Computed values

- C6H6Cl2HgN2O [P-1]: r²SCAN+rVV10 theoretical smallest direct gap including spin–orbit coupling (SOC) 3.03 eV
- Cs6U5O12(AsO4)4 [P-1]: r2SCAN theoretical smallest direct gap including spin–orbit coupling (SOC) 2.08 eV
- K2SSb2Te3 [P1]: r²SCAN+rVV10 theoretical smallest direct gap including spin–orbit coupling (SOC) 1.08 eV
- FI2Li6N [Pmmn]: r2SCAN theoretical smallest direct gap including spin–orbit coupling (SOC) 2.69 eV
- Bi3O12Ti3Y [Pc]: r2SCAN theoretical smallest direct gap including spin–orbit coupling (SOC) 2.95 eV
- Ca3Ce2N6Th [C2/m]: r2SCAN theoretical smallest direct gap including spin–orbit coupling (SOC) 1.37 eV
- IPoY [Pmmn]: r²SCAN+rVV10 theoretical smallest direct gap including spin–orbit coupling (SOC) 0.79 eV
- HgS8Zr4 [R-3m]: r²SCAN+rVV10 theoretical smallest direct gap including spin–orbit coupling (SOC) 0.14 eV
- O12PbRb2Te3 [R-3m]: r2SCAN theoretical smallest direct gap including spin–orbit coupling (SOC) 1.43 eV
- Br8Hg2InK [P-1]: r²SCAN+rVV10 theoretical smallest direct gap including spin–orbit coupling (SOC) 2.38 eV
- Bi4F2OSr8 [I4/mmm]: r²SCAN+rVV10 theoretical smallest direct gap including spin–orbit coupling (SOC) 0.73 eV
- I6InNa2Sc [R3]: r²SCAN+rVV10 theoretical smallest direct gap including spin–orbit coupling (SOC) 1.88 eV